- PbO (Pmn21), on the lattice of SnO: DFT-PBE directional harmonic mean hole mass ⟨1/mh*⟩⁻¹ 2.409 mₑ